compound, case, functional, closest-contact distance between adsorbate S and surface Cl atoms not bonded to each other [Å], largest Δr(S–H) upon adsorption [Å]
H₂S adsorbed on Ge(111)-(1×1)-Cl with monolayer Cl termination of the top Ge atoms, "undissociated, 0.80 molecules/nm²", r2SCAN+rVV10, 3.71, 0.001